Computed values

Compound & Symmetry & System & Functional & Remark & Surface energy γ [J/m²] \\
\hline
Rh₂Sc₃ (0001) surface & P-3m1, No. 164 & 11.0 Å film & HSE06 & doubtful: it includes the strain energy of another functional's geometry & 1.02 \\